Computed values

Rh/Pd(111) (single adatom, B step, triangular microfacet); r2SCAN+rVV10 (remark: the adatom is metastable, as it's lower once it enters or rearranges the surface; the slab's magnetism may be an artefact); energy at the step's foot relative to the terrace: -1.015 eV
Bi/Zn(0001) (single adatom, B step, triangular microfacet); RPBE (remark: the adatom is metastable, as it's lower once it enters or rearranges the surface); energy at the step's foot relative to the terrace: -0.599 eV
Cu monomer at a close-packed step on V(110); DFT (PBEsol); energy at the step's foot relative to the terrace: -0.437 eV
Mn/Ir(111) (single adatom, B step, triangular microfacet); DFT (PBEsol); energy at the step's foot relative to the terrace: -0.791 eV
a single Al adatom at a B step (with a triangular microfacet) of Pt(111); RPBE; energy at the step's foot relative to the terrace: -0.703 eV
single Pd atom adsorbed at an A-type, square-microfaceted step of Re(0001); RPBE; energy at the step's foot relative to the terrace: -0.815 eV
a single Zr adatom at a B step (with a triangular microfacet) of Rh(111); RPBE; energy at the step's foot relative to the terrace: -0.685 eV
single Ag atom adsorbed at an A-type, square-microfaceted step of Os(0001); RPBE; energy at the step's foot relative to the terrace: -0.552 eV
a single Ru adatom at an A step (with a square microfacet), with Mn in every third site of its edge, of Ru(0001); RPBE (remark: the added element's arrangement is assumed); energy at the step's foot relative to the terrace: -0.952 eV
a single Ti adatom at a B step (with a triangular microfacet) of Au(111); r2SCAN+rVV10 (remark: a lower site may have been missed; the adatom is metastable, as it's lower once it enters or rearranges the surface); energy at the step's foot relative to the terrace: -0.915 eV
single Al atom adsorbed at an A-type, square-microfaceted step of Mg(0001); RPBE (remark: the adatom is metastable, as it's lower once it enters or rearranges the surface); energy at the step's foot relative to the terrace: -0.930 eV
a single Ni adatom at an A step (with a square microfacet) of Ag(111); DFT (PBEsol) (remark: functionals disagree on its spin); energy at the step's foot relative to the terrace: -0.851 eV